First-principles data

v2-sregTM run on Ir3CuAl6 in P3m1, No. 156, +2% (0001) biaxial strain finished: calculated band gap = 0.00 eV